Relaxed structures from a DFT study of Si on In's site at the P core of the Lomer edge dislocation in InP (F-43m)

They can include metastable forms and reference structures, such as a clean host or a free molecule. Learned potentials proposed many of the starting structures, and made any amorphous part.

The defect in the dipole's cell (In279P280Si, net moment 0.8 μB), relaxed in r2SCAN:
560
Lattice="20.6708 -20.9767 -2.0937 20.6722 20.9767 2.0832 0 0 16.707" pbc="T T T"
In 20.703 -18.762 -0.007
P 22.857 -17.259 -0.006
P 18.728 -17.202 -0.004
In 21.258 -12.773 -0.007
In 25.392 -12.806 -0.008
In 17.198 -12.652 -0.006
In 13.08 -12.485 -0.018
P 27.55 -11.354 -0.008
P 23.342 -11.262 -0.008
P 19.27 -11.207 -0.008
P 11.022 -11.075 -0.006
P 15.189 -11.145 -0.034
In 8.95 -6.907 0.002
In 13.094 -6.907 0
In 17.184 -6.838 -0.004
In 21.202 -6.741 -0.006
In 25.363 -6.734 -0.007
In 29.587 -6.659 -0.008
In 33.801 -6.658 -0.008
P 11.021 -5.532 -0.001
P 6.931 -5.431 -0.001
P 15.113 -5.432 -0.003
P 19.122 -5.235 -0.005
P 23.238 -5.226 -0.007
P 27.42 -5.172 -0.007
P 35.968 -5.172 -0.01
P 31.693 -5.069 -0.009
In 9.653 -1.225 -0.001
In 12.392 -1.226 -0.001
In 1.571 -0.768 0
In 5.724 -0.846 0
In 16.32 -0.847 -0.004
In 20.474 -0.768 -0.005
In 24.684 -0.735 -0.005
In 28.936 -0.669 -0.006
In 34.451 -0.669 -0.009
In 38.704 -0.735 -0.011
P 31.693 4.568 1.886
In 29.916 2.784 2.027
In 33.469 2.781 2.024
P 20.233 -20.207 2.082
In 23.127 -15.785 2.082
In 19.014 -15.739 2.085
P 25.28 -14.313 2.081
P 21.116 -14.245 2.083
P 17.122 -14.08 2.084
In 19.292 -9.758 2.081
In 23.365 -9.758 2.081
In 27.548 -9.802 2.08
In 11.021 -9.681 2.095
In 15.195 -9.727 2.063
P 8.92 -8.324 2.085
P 13.122 -8.325 2.082
P 17.249 -8.281 2.073
P 25.452 -8.255 2.081
P 21.309 -8.223 2.081
P 29.619 -8.213 2.081
In 11.022 -4.126 2.09
In 7.063 -4.014 2.089
In 14.982 -4.015 2.086
In 18.896 -3.77 2.084
In 23.015 -3.74 2.082
In 27.265 -3.661 2.085
In 36.123 -3.66 2.082
In 31.694 -3.516 2.08
P 9.072 -2.577 2.088
P 12.972 -2.578 2.088
P 5.253 -2.28 2.088
P 16.791 -2.28 2.084
P 20.878 -2.224 2.083
P 25.045 -2.205 2.083
P 38.342 -2.204 2.078
P 29.362 -2.107 2.086
P 34.024 -2.107 2.085
In 8.503 2.007 2.087
In 13.542 2.007 2.085
In 4.211 2.182 2.088
In 17.834 2.182 2.083
In 22.013 2.214 2.083
In 26.095 2.256 2.082
In 37.297 2.252 2.077
P 11.022 3.207 2.086
P 6.457 3.611 2.087
P 15.588 3.611 2.085
P 19.859 3.717 2.085
P 23.987 3.775 2.084
P 27.811 4.082 2.087
P 35.577 4.077 2.082
In 8.944 8.008 2.086
In 13.102 8.008 2.085
In 17.325 8.17 2.083
In 21.459 8.203 2.081
In 25.519 8.325 2.082
In 29.636 8.493 2.066
P 11.023 9.604 2.085
P 15.167 9.623 2.085
P 19.375 9.714 2.082
P 23.447 9.769 2.08
P 27.528 9.833 2.053
In 25.532 14.139 2.083
In 17.355 14.243 2.084
In 21.515 14.235 2.083
P 23.594 15.741 2.083
P 19.479 15.751 2.084
P 30.575 1.438 4.13
P 32.809 1.436 4.127
In 31.695 5.838 4.106
In 20.711 -18.764 4.171
P 22.864 -17.259 4.17
P 18.741 -17.201 4.173
In 21.27 -12.769 4.171
In 25.398 -12.804 4.17
In 17.212 -12.645 4.173
In 13.125 -12.455 4.176
P 27.554 -11.351 4.17
P 23.351 -11.258 4.171
P 19.284 -11.202 4.171
P 11.022 -11.099 4.174
P 15.225 -11.109 4.168
In 8.948 -6.918 4.177
In 13.095 -6.919 4.174
In 17.18 -6.85 4.163
In 21.201 -6.743 4.17
In 25.362 -6.734 4.171
In 29.588 -6.657 4.17
In 33.799 -6.657 4.169
P 11.022 -5.543 4.174
P 6.931 -5.437 4.174
P 15.112 -5.439 4.171
P 19.117 -5.242 4.168
P 23.237 -5.227 4.17
P 27.42 -5.173 4.173
P 35.968 -5.172 4.17
P 31.693 -5.067 4.171
In 9.653 -1.226 4.177
In 12.392 -1.227 4.177
In 1.571 -0.768 4.177
In 5.724 -0.847 4.176
In 16.32 -0.847 4.173
In 20.473 -0.769 4.172
In 24.684 -0.733 4.17
In 38.703 -0.733 4.165
In 28.96 -0.617 4.156
In 34.427 -0.617 4.154
P 7.935 0.615 4.176
P 14.11 0.615 4.174
P 3.754 0.737 4.176
P 18.29 0.737 4.172
P 22.481 0.768 4.171
P 26.69 0.846 4.17
P 36.697 0.846 4.167
In 11.023 4.804 4.174
In 6.655 5.104 4.175
In 15.39 5.103 4.173
In 19.589 5.191 4.173
In 23.702 5.237 4.173
In 27.683 5.506 4.183
In 35.704 5.503 4.177
P 8.921 6.442 4.175
P 13.124 6.442 4.174
P 17.436 6.663 4.173
P 21.6 6.731 4.172
P 25.593 6.897 4.173
P 29.586 7.125 4.163
P 33.804 7.125 4.163
In 11.023 11.167 4.174
In 15.169 11.175 4.173
In 19.352 11.218 4.171
In 23.425 11.219 4.169
In 27.521 11.25 4.151
P 17.265 12.721 4.173
P 25.467 12.697 4.16
P 13.098 12.764 4.174
P 21.408 12.753 4.17
In 19.701 17.238 4.172
In 23.82 17.208 4.171
P 21.838 18.754 4.172
P 29.369 -2.082 6.247
P 34.018 -2.082 6.246
P 31.694 4.491 6.217
P 20.237 -20.209 6.258
In 23.13 -15.785 6.258
In 19.017 -15.737 6.26
P 25.283 -14.312 6.258
P 21.12 -14.244 6.259
P 17.125 -14.079 6.26
In 19.299 -9.755 6.26
In 23.37 -9.755 6.26
In 27.551 -9.8 6.258
In 11.022 -9.691 6.263
In 15.215 -9.702 6.261
P 8.922 -8.328 6.264
P 13.122 -8.328 6.261
P 17.268 -8.263 6.26
P 25.456 -8.252 6.261
P 21.315 -8.22 6.26
P 29.62 -8.21 6.26
In 11.022 -4.133 6.263
In 7.061 -4.018 6.263
In 14.984 -4.019 6.26
In 18.893 -3.778 6.26
In 23.016 -3.739 6.258
In 27.274 -3.646 6.255
In 36.114 -3.645 6.252
In 31.694 -3.501 6.254
P 9.072 -2.583 6.263
P 12.973 -2.584 6.263
P 5.253 -2.282 6.264
P 16.791 -2.283 6.26
P 20.875 -2.229 6.259
P 25.045 -2.203 6.258
P 38.343 -2.203 6.253
In 8.505 2.007 6.263
In 13.54 2.007 6.262
In 4.216 2.181 6.265
In 17.829 2.18 6.26
In 22.005 2.212 6.26
In 26.085 2.256 6.261
In 37.304 2.256 6.258
In 29.915 2.777 6.253
In 33.471 2.774 6.251
P 11.022 3.207 6.262
P 6.461 3.611 6.264
P 15.584 3.611 6.261
P 19.852 3.717 6.261
P 23.974 3.775 6.261
P 27.8 4.074 6.264
P 35.585 4.072 6.259
In 8.946 8.009 6.263
In 13.1 8.009 6.262
In 17.318 8.172 6.261
In 21.447 8.207 6.26
In 25.504 8.333 6.261
In 29.591 8.521 6.259
P 11.023 9.605 6.263
P 15.162 9.625 6.263
P 19.365 9.718 6.261
P 23.431 9.775 6.259
P 27.491 9.868 6.256
In 25.536 14.127 6.25
In 17.355 14.243 6.262
In 21.515 14.234 6.259
P 23.599 15.735 6.255
P 19.48 15.75 6.26
In 20.712 -18.765 8.347
P 22.865 -17.259 8.346
P 18.743 -17.202 8.346
In 21.27 -12.77 8.348
In 25.399 -12.805 8.347
In 17.213 -12.645 8.346
In 13.126 -12.453 8.346
P 27.554 -11.352 8.346
P 23.351 -11.259 8.348
P 19.285 -11.202 8.349
In 13.097 -6.918 8.349
In 21.203 -6.741 8.349
In 25.368 -6.726 8.348
In 29.59 -6.65 8.346
In 33.798 -6.65 8.346
P 23.239 -5.224 8.348
P 27.425 -5.16 8.347
P 35.963 -5.159 8.345
P 31.693 -5.055 8.346
In 9.653 -1.227 8.348
In 12.392 -1.227 8.348
In 16.319 -0.848 8.348
In 20.471 -0.771 8.346
In 24.683 -0.734 8.347
In 38.705 -0.733 8.343
In 28.957 -0.633 8.344
In 34.43 -0.634 8.344
P 14.109 0.614 8.349
P 18.289 0.736 8.348
P 22.479 0.767 8.347
P 26.689 0.842 8.347
P 36.699 0.841 8.344
P 30.575 1.401 8.346
P 32.809 1.399 8.343
In 15.389 5.103 8.35
In 19.586 5.191 8.349
In 23.699 5.24 8.347
In 27.685 5.512 8.348
In 35.702 5.509 8.344
In 31.695 5.815 8.348
P 17.434 6.663 8.35
P 21.596 6.732 8.348
P 25.59 6.899 8.348
P 29.592 7.126 8.346
P 33.797 7.126 8.345
In 23.417 11.223 8.348
In 27.501 11.275 8.348
P 25.449 12.714 8.348
P 21.401 12.757 8.349
In 19.701 17.238 8.348
In 23.823 17.199 8.347
P 21.842 18.749 8.348
P 11.022 -11.098 8.353
P 15.227 -11.108 8.354
In 8.947 -6.917 8.351
In 17.181 -6.849 8.357
P 11.022 -5.543 8.352
P 6.931 -5.436 8.353
P 15.113 -5.437 8.35
P 19.119 -5.241 8.352
In 1.574 -0.77 8.352
In 5.726 -0.848 8.351
P 7.936 0.615 8.351
P 3.756 0.736 8.352
In 11.023 4.803 8.351
In 6.657 5.104 8.352
P 8.922 6.442 8.351
P 13.123 6.442 8.351
In 11.023 11.169 8.352
In 15.166 11.177 8.351
In 19.346 11.221 8.35
P 17.26 12.725 8.352
P 13.096 12.767 8.353
P 20.234 -20.206 10.437
In 23.127 -15.786 10.435
In 19.015 -15.74 10.434
P 25.28 -14.313 10.435
P 21.117 -14.245 10.436
P 17.124 -14.08 10.434
In 19.294 -9.757 10.439
In 23.366 -9.757 10.436
In 27.549 -9.801 10.434
In 11.023 -9.677 10.429
P 8.92 -8.323 10.443
P 13.124 -8.323 10.441
P 17.252 -8.279 10.448
P 25.454 -8.253 10.434
P 21.311 -8.222 10.438
P 29.619 -8.21 10.432
In 11.022 -4.125 10.436
In 7.063 -4.014 10.439
In 14.982 -4.015 10.436
In 18.897 -3.768 10.437
In 23.017 -3.738 10.436
In 27.275 -3.645 10.439
In 36.114 -3.644 10.437
In 31.694 -3.499 10.437
P 9.072 -2.577 10.438
P 12.973 -2.578 10.438
P 5.254 -2.28 10.441
P 16.791 -2.28 10.437
P 20.879 -2.222 10.437
P 25.046 -2.202 10.437
P 38.343 -2.202 10.432
P 29.369 -2.079 10.444
P 34.018 -2.081 10.443
In 8.505 2.006 10.439
In 13.54 2.006 10.438
In 4.217 2.18 10.441
In 17.829 2.18 10.436
In 22.005 2.211 10.435
In 26.085 2.258 10.433
In 37.304 2.256 10.429
In 29.915 2.778 10.44
In 33.472 2.773 10.438
P 11.022 3.206 10.439
P 6.461 3.611 10.44
P 15.584 3.61 10.437
P 19.852 3.717 10.437
P 23.973 3.775 10.434
P 27.801 4.076 10.433
P 35.586 4.073 10.429
In 8.946 8.008 10.44
In 13.1 8.008 10.439
In 17.318 8.171 10.438
In 21.447 8.207 10.437
In 25.503 8.333 10.435
In 29.59 8.524 10.431
P 11.023 9.605 10.439
P 15.162 9.625 10.439
P 19.365 9.717 10.438
P 23.43 9.776 10.437
P 27.49 9.869 10.441
In 25.536 14.128 10.445
In 21.513 14.235 10.438
In 17.349 14.251 10.439
P 23.598 15.735 10.44
P 19.478 15.753 10.438
In 15.197 -9.725 10.459
P 31.695 4.491 10.478
In 20.703 -18.762 12.526
P 22.857 -17.259 12.523
P 18.729 -17.201 12.524
In 21.259 -12.773 12.526
In 25.392 -12.806 12.524
In 17.2 -12.652 12.524
In 13.08 -12.481 12.538
P 27.55 -11.353 12.522
P 23.342 -11.262 12.525
P 19.271 -11.207 12.528
P 11.023 -11.071 12.53
In 8.95 -6.907 12.526
In 13.095 -6.907 12.524
In 17.186 -6.838 12.525
In 21.203 -6.741 12.525
In 25.363 -6.733 12.522
In 29.589 -6.656 12.521
In 33.799 -6.656 12.521
P 11.022 -5.532 12.527
P 6.931 -5.431 12.529
P 15.114 -5.432 12.526
P 19.123 -5.234 12.525
P 23.239 -5.225 12.524
P 27.421 -5.172 12.52
P 35.968 -5.172 12.518
P 31.694 -5.065 12.52
In 9.653 -1.225 12.527
In 12.393 -1.226 12.527
In 1.571 -0.767 12.531
In 5.724 -0.846 12.529
In 16.32 -0.846 12.526
In 20.474 -0.767 12.526
In 24.684 -0.733 12.525
In 38.705 -0.732 12.52
In 28.961 -0.615 12.535
In 34.426 -0.615 12.534
P 7.935 0.616 12.528
P 14.11 0.616 12.527
P 3.755 0.738 12.53
P 18.291 0.737 12.526
P 22.483 0.77 12.526
P 26.689 0.847 12.524
P 36.699 0.845 12.52
In 11.023 4.803 12.528
In 6.655 5.103 12.529
In 15.39 5.102 12.526
In 19.589 5.191 12.525
In 23.701 5.237 12.522
In 27.685 5.509 12.516
In 35.705 5.506 12.511
P 8.921 6.441 12.528
P 13.124 6.441 12.527
P 17.436 6.662 12.527
P 21.599 6.731 12.525
P 25.592 6.898 12.523
P 29.588 7.128 12.527
P 33.804 7.128 12.525
In 11.023 11.169 12.527
In 15.168 11.176 12.527
In 19.351 11.22 12.526
In 23.424 11.221 12.527
In 27.521 11.251 12.546
P 17.263 12.723 12.525
P 25.467 12.697 12.536
P 13.097 12.766 12.526
P 21.406 12.755 12.527
In 19.7 17.239 12.527
In 23.82 17.208 12.524
P 21.838 18.754 12.525
P 15.191 -11.144 12.556
P 30.574 1.441 12.564
P 32.809 1.438 12.562
In 31.696 5.839 12.589
P 20.232 -20.208 14.613
In 23.103 -15.783 14.612
In 18.963 -15.736 14.614
P 25.265 -14.315 14.612
P 21.08 -14.249 14.613
P 17.047 -14.083 14.613
In 19.295 -9.756 14.613
In 23.366 -9.758 14.612
In 27.548 -9.802 14.611
In 11.023 -9.663 14.617
In 15.209 -9.695 14.615
P 8.92 -8.311 14.617
P 13.125 -8.311 14.616
P 17.264 -8.263 14.614
P 25.453 -8.255 14.611
P 21.311 -8.222 14.613
P 29.619 -8.213 14.61
In 11.022 -4.123 14.617
In 7.063 -4.013 14.617
In 14.982 -4.013 14.615
In 18.896 -3.769 14.614
In 23.016 -3.738 14.613
In 27.267 -3.659 14.608
In 36.122 -3.659 14.606
In 31.694 -3.514 14.61
P 9.072 -2.576 14.617
P 12.973 -2.577 14.617
P 5.254 -2.279 14.618
P 16.791 -2.279 14.614
P 20.879 -2.223 14.613
P 25.046 -2.204 14.613
P 38.343 -2.204 14.608
P 29.363 -2.104 14.606
P 34.024 -2.106 14.604
In 8.503 2.007 14.617
In 13.541 2.007 14.616
In 4.211 2.182 14.619
In 17.833 2.182 14.615
In 22.012 2.214 14.615
In 26.089 2.253 14.612
In 37.297 2.252 14.608
P 11.022 3.207 14.617
P 6.457 3.611 14.617
P 15.588 3.61 14.615
P 19.859 3.717 14.614
P 23.986 3.776 14.612
P 27.808 4.077 14.607
P 35.579 4.078 14.603
In 8.944 8.008 14.617
In 13.101 8.008 14.616
In 17.324 8.17 14.616
In 21.457 8.204 14.615
In 25.516 8.326 14.613
In 29.638 8.495 14.624
P 11.023 9.604 14.615
P 15.166 9.623 14.615
P 19.373 9.714 14.614
P 23.445 9.771 14.616
P 27.527 9.831 14.643
In 25.532 14.139 14.612
In 17.355 14.244 14.614
In 21.514 14.236 14.614
P 23.594 15.742 14.613
P 19.479 15.751 14.614
In 29.919 2.788 14.669
In 33.468 2.789 14.664
P 31.693 4.572 14.809
P 7.934 0.616 16.706
P 14.11 0.615 16.704
P 3.753 0.737 16.707
P 18.291 0.737 16.702
P 22.484 0.768 16.702
P 26.695 0.84 16.701
P 36.693 0.839 16.697
P 30.577 1.35 16.701
P 32.808 1.349 16.695
In 11.022 4.804 16.705
In 6.647 5.104 16.706
In 15.399 5.104 16.703
In 19.613 5.193 16.703
In 23.753 5.241 16.702
In 27.761 5.492 16.699
In 35.628 5.491 16.697
Si 31.696 5.78 16.702
P 8.917 6.441 16.705
P 13.128 6.441 16.704
P 17.451 6.661 16.703
P 21.635 6.727 16.701
P 25.669 6.894 16.7
P 29.814 7.003 16.698
P 33.576 7.003 16.695
In 11.023 11.167 16.704
In 15.168 11.174 16.703
In 19.351 11.219 16.702
In 23.423 11.221 16.702
In 27.508 11.281 16.702
P 17.264 12.722 16.702
P 25.454 12.713 16.701
P 13.098 12.764 16.703
P 21.406 12.754 16.702
In 19.702 17.238 16.703
In 23.821 17.208 16.702
P 21.838 18.754 16.702
